First-principles data

Calculations on ScAgGa₂ (Pnma) with r²SCAN yield a field gradient Vzz (Sc) of 0.73 ×10²¹ V/m², a field gradient's asymmetry (Sc) of 0.01, a quadrupole coupling size (Sc) of 3.88 MHz, a highest NQR line (Sc) of 0.831 MHz, a field gradient Vzz (Ag) of -0.71 ×10²¹ V/m² and a field gradient's asymmetry (Ag) of 0.95. Calculations on Cs₂CeBi₂S₆ (C2/m) with r2SCAN+rVV10 yield a field gradient Vzz (Bi) of -2.84 ×10²¹ V/m², a field gradient's asymmetry (Bi) of 0.82, a quadrupole coupling size (Bi) of 29.0 MHz and a highest NQR line (Bi) of 4.56 MHz. Calculations on Ag₃BrCl₂ (Cc) with r2SCAN+rVV10 yield a field gradient Vzz (Br) of 11.7 ×10²¹ V/m², a field gradient's asymmetry (Br) of 1, a quadrupole coupling size (Br) of 87.5 MHz and a highest NQR line (Br) of 50.5 MHz. Calculations on LaInSn₆ (P4/mmm) with r²SCAN yield a field gradient Vzz (La) of 2.68 ×10²¹ V/m², a field gradient's asymmetry (La) of 0.00, a quadrupole coupling size (La) of 13.4 MHz, a highest NQR line (La) of 2.86 MHz, a field gradient Vzz (In) of -2.50 ×10²¹ V/m² and a field gradient's asymmetry (In) of 0.00.